La₁₁Zn₄In₉ (Cmmm) by r²SCAN -> nearest neighbours (Zn–In) 3.08 Å, nearest neighbours (La–Zn) 3.11 Å, nearest neighbours (La–In) 3.38 Å